First-principles data

Crystal & Case & Theory & Remark & Result \\
\hline
low-density amorphous structure of InGaZnO4 at 4.75 grams per cubic centimetre & O atom (bonded to 2 In and 1 Zn at 1.92 to 2.13 Å), no defects, quench #7 & HSE06 on r2SCAN geometries & such values missed their lab check; a learned potential made the glass & ¹⁷O quadrupole coupling constant (C_Q) -5.34 MHz \\
amorphous indium-zinc oxide (1:1 In:Zn) & O atom (bonded to 4 In; 3.19 Å from the defect) at interstitial H (charge -1; as a hydroxyl; nearest metals In at 2.6 Å, Zn at 2.6 Å, In at 2.6 Å, Zn at 2.7 Å and In at 2.9 Å) & HSE06 on r2SCAN geometries & such values missed their lab check; a learned potential made the glass; it may ionize in a larger cell; metals trap two of the electrons, and in HSE06 such forms are almost never as stable as charge +1 & ¹⁷O quadrupole coupling constant (C_Q) -2.81 MHz \\
amorphous indium gallium zinc oxide with an atomic ratio of In:Ga:Zn = 1:4:1 & O atom (bonded to 1 In and 2 Ga; 3.85 Å from the defect) at interstitial H (charge -1; as H on metal; nearest metals Ga at 1.6 Å, Zn at 2.5 Å, Ga at 2.7 Å, In at 2.9 Å and In at 3.3 Å) & LAK on r2SCAN geometries & such values missed their lab check; a learned potential made the glass; usually not the lowest form at this charge & ¹⁷O quadrupole coupling constant (C_Q) 4.99 MHz \\
amorphous indium gallium zinc oxide with an atomic ratio of In:Ga:Zn = 4:1:1 & O atom (bonded to 2 In and 2 Zn at 2.04 to 2.26 Å), no defects, quench #3 & HSE06 on r2SCAN geometries & such values missed their lab check; a learned potential made the glass & ¹⁷O quadrupole coupling constant (C_Q) -2.42 MHz \\
amorphous gallium-zinc oxide (1:5 Ga:Zn) & O atom (bonded to 4 Zn at 1.88 to 2.11 Å), no defects, quench #2 & HSE06 on r2SCAN geometries & such values missed their lab check; a learned potential made the glass; the sign means little, as η is near 1 & ¹⁷O quadrupole coupling constant (C_Q) 2.03 MHz \\
amorphous indium gallium zinc oxide with an atomic ratio of In:Ga:Zn = 1:2:1 & O atom (bonded to 1 In, 1 Ga and 1 Zn; 1.55 Å from the defect) at interstitial H (charge -1; as a hydroxyl; nearest metals Ga at 2.3 Å, In at 2.4 Å, Ga at 2.6 Å, Zn at 2.6 Å and In at 2.6 Å) & HSE06 on r2SCAN geometries & such values missed their lab check; a learned potential made the glass; metals trap two of the electrons, and in HSE06 such forms are almost never as stable as charge +1; includes a lasting rearrangement of the glass & ¹⁷O quadrupole coupling constant (C_Q) 4.49 MHz \\
amorphous Ga-Zn oxide (Ga:Zn = 2:1) & O atom (bonded to 1 Ga and 3 Zn; 3.99 Å from the defect) at an O vacancy holding one H (charge +1; as H on metal; the missing O was bonded to 2 Ga and 2 Zn; nearest metals Ga at 1.8 Å, Zn at 2.1 Å, Ga at 2.4 Å, Zn at 2.6 Å and Ga at 3.4 Å) & r²SCAN & such values missed their lab check; a learned potential made the glass & ¹⁷O quadrupole coupling constant (C_Q) -4.21 MHz; EFG tensor asymmetry 0.55 \\
amorphous indium-gallium oxide (1:2 In:Ga) & O atom (bonded to 2 In and 2 Ga; 3.70 Å from the defect) at interstitial H (charge -1; as a hydroxyl; nearest metals Ga at 2.5 Å, In at 2.6 Å, Ga at 2.7 Å, In at 2.7 Å and In at 3.5 Å) & LAK on r2SCAN geometries & such values missed their lab check; a learned potential made the glass; metals trap two of the electrons, and in HSE06 such forms are almost never as stable as charge +1; includes a lasting rearrangement of the glass & ¹⁷O quadrupole coupling constant (C_Q) 3.01 MHz \\
amorphous indium gallium zinc oxide with an atomic ratio of In:Ga:Zn = 3:1:2 & O atom (bonded to 2 In and 1 Zn at 1.96 to 2.22 Å), no defects, quench #6 & HSE06 on r2SCAN geometries & such values missed their lab check; a learned potential made the glass; the sign means little, as η is near 1 & ¹⁷O quadrupole coupling constant (C_Q) -4.73 MHz \\
amorphous indium gallium zinc oxide with an atomic ratio of In:Ga:Zn = 2:2:1 & O atom (bonded to 3 Ga and 1 Zn at 1.90 to 2.02 Å), no defects, quench #3 & r²SCAN & such values missed their lab check; a learned potential made the glass & ¹⁷O quadrupole coupling constant (C_Q) 2.18 MHz; EFG tensor asymmetry 0.66 \\
amorphous In-Zn oxide (In:Zn = 5:1) & O atom (bonded to 3 In; 2.45 Å from the defect) at an O vacancy (charge 0; the missing O was bonded to 4 In; nearest metals In at 1.8 Å, In at 2.0 Å, In at 2.8 Å, In at 2.8 Å and In at 3.7 Å) & HSE06 on r2SCAN geometries & such values missed their lab check; a learned potential made the glass; the structure isn't a minimum in HSE06; it may ionize in a larger cell; includes a lasting rearrangement of the glass & ¹⁷O quadrupole coupling constant (C_Q) 4.33 MHz \\
amorphous In-Ga-Zn oxide (In:Ga:Zn = 1:1:2) & O atom (bonded to 1 In, 1 Ga and 2 Zn; 3.35 Å from the defect) at an O vacancy (charge 0; the missing O was bonded to 1 Ga and 3 Zn; nearest metals Ga at 1.4 Å, Zn at 1.7 Å, Zn at 2.0 Å, Zn at 2.2 Å and In at 2.9 Å) & HSE06 on r2SCAN geometries & such values missed their lab check; a learned potential made the glass & ¹⁷O quadrupole coupling constant (C_Q) 1.84 MHz \\
amorphous In-Ga-Zn oxide (In:Ga:Zn = 2:1:1) & O atom (bonded to 2 In, 1 Ga and 1 Zn at 1.99 to 2.15 Å), defect-free, quenched sample 1 & LAK on r2SCAN geometries & such values missed their lab check; a learned potential made the glass & ¹⁷O quadrupole coupling constant (C_Q) 0.53 MHz \\
amorphous indium gallium zinc oxide with an atomic ratio of In:Ga:Zn = 10:1:1 & O atom (bonded to 3 In and 1 Ga; 3.38 Å from the defect) at interstitial H (charge -1; as a hydroxyl; nearest metals In at 2.6 Å, Ga at 2.7 Å, In at 2.7 Å, In at 3.1 Å and Zn at 3.2 Å) & r²SCAN & such values missed their lab check; a learned potential made the glass; metals trap two of the electrons, and in HSE06 such forms are almost never as stable as charge +1; includes a lasting rearrangement of the glass; the sign means little, as η is near 1 & ¹⁷O quadrupole coupling constant (C_Q) -2.17 MHz; EFG tensor asymmetry 0.90 \\
amorphous indium gallium zinc oxide with an atomic ratio of In:Ga:Zn = 5:1:6 & O atom (bonded to 2 In and 1 Zn; 3.96 Å from the defect) at interstitial H (charge -1; as a hydroxyl; nearest metals Zn at 2.3 Å, In at 2.6 Å, In at 2.8 Å, Zn at 2.9 Å and In at 2.9 Å) & LAK on r2SCAN geometries & such values missed their lab check; a learned potential made the glass; it may ionize in a larger cell; metals trap two of the electrons, and in HSE06 such forms are almost never as stable as charge +1 & ¹⁷O quadrupole coupling constant (C_Q) 2.86 MHz \\
amorphous In-Ga oxide (In:Ga = 1:1) & O atom (bonded to 2 In and 1 Ga; 3.50 Å from the defect) at interstitial H (charge -1; as H on metal; nearest metals In at 1.9 Å, In at 2.0 Å, Ga at 2.6 Å, In at 2.9 Å and Ga at 3.4 Å) & LAK on r2SCAN geometries & such values missed their lab check; a learned potential made the glass; usually not the lowest form at this charge; includes a lasting rearrangement of the glass & ¹⁷O quadrupole coupling constant (C_Q) 3.59 MHz \\
amorphous Ga2O3 & O atom (bonded to 3 Ga; 2.95 Å from the defect) at an O vacancy holding two H (charge +2; as one H on metal and a hydroxyl; the missing O was bonded to 3 Ga; nearest metals Ga at 1.8 Å, Ga at 1.8 Å, Ga at 2.6 Å, Ga at 3.1 Å and Ga at 3.5 Å) & LAK on r2SCAN geometries & such values missed their lab check; a learned potential made the glass & ¹⁷O quadrupole coupling constant (C_Q) 4.55 MHz \\
amorphous indium gallium zinc oxide with an atomic ratio of In:Ga:Zn = 2:1:2 & O atom (neighbours Zn at 1.93 Å (which has 4 O), Zn at 1.98 Å (4 O), Zn at 2.00 Å (4 O), In at 2.11 Å (5 O); 2.29 Å from the defect) at an O vacancy (charge +2; the missing O was bonded to 1 Ga and 3 Zn; nearest metals Ga at 1.8 Å, Zn at 2.0 Å, Zn at 2.2 Å, Zn at 2.7 Å and In at 3.6 Å) & LAK on r2SCAN geometries & such values missed their lab check; a learned potential made the glass & ¹⁷O quadrupole coupling constant (C_Q) -2.17 MHz; EFG tensor asymmetry 0.47 \\
amorphous In-Ga-Zn oxide (In:Ga:Zn = 3:1:1) & O atom (bonded to 4 In at 2.17 to 2.40 Å), defect-free, quenched sample 3 & r2SCAN with semicore states & such values missed their lab check; a learned potential made the glass & ¹⁷O quadrupole coupling constant (C_Q) 2.94 MHz \\
amorphous indium-zinc oxide (1:2 In:Zn) & O atom (bonded to 3 In and 1 Zn at 1.99 to 2.17 Å), no defects, quench #1 & HSE06 on r2SCAN geometries & such values missed their lab check; a learned potential made the glass & ¹⁷O quadrupole coupling constant (C_Q) 2.26 MHz \\
amorphous In-Ga-Zn oxide (In:Ga:Zn = 2:1:3) & O atom (bonded to 1 In and 3 Zn; 2.98 Å from the defect) at an O vacancy holding one H (charge +1; as H on metal; the missing O was bonded to 2 In and 2 Zn; nearest metals In at 1.9 Å, Zn at 1.9 Å, In at 2.4 Å, Zn at 2.4 Å and Zn at 3.7 Å) & r²SCAN & such values missed their lab check; a learned potential made the glass & ¹⁷O quadrupole coupling constant (C_Q) -2.69 MHz; EFG tensor asymmetry 0.48 \\
amorphous indium gallium zinc oxide with an atomic ratio of In:Ga:Zn = 1:3:6 & O atom (bonded to 2 In, 1 Ga and 1 Zn; 3.32 Å from the defect) at an O vacancy holding one H (charge +1; as H on metal; the missing O was bonded to 1 In, 1 Ga and 1 Zn; nearest metals Ga at 2.0 Å, Zn at 2.3 Å, In at 2.7 Å, Zn at 3.3 Å and Zn at 3.5 Å) & LAK on r2SCAN geometries & such values missed their lab check; a learned potential made the glass; includes a lasting rearrangement of the glass & ¹⁷O quadrupole coupling constant (C_Q) 4.00 MHz \\
amorphous indium-zinc oxide (1:5 In:Zn) & O atom (bonded to 4 Zn at 1.91 to 2.34 Å), no defects, quench #2 & r2SCAN with semicore states & such values missed their lab check; a learned potential made the glass & ¹⁷O quadrupole coupling constant (C_Q) 2.88 MHz \\
amorphous indium gallium zinc oxide with an atomic ratio of In:Ga:Zn = 2:3:1 & O atom (bonded to 3 Ga; 3.65 Å from the defect) at interstitial H (charge +1; as a hydroxyl; nearest metals Ga at 2.6 Å, Zn at 2.6 Å, Ga at 2.6 Å, Ga at 2.9 Å and Ga at 3.3 Å) & HSE06 on r2SCAN geometries & such values missed their lab check; a learned potential made the glass & ¹⁷O quadrupole coupling constant (C_Q) 6.10 MHz \\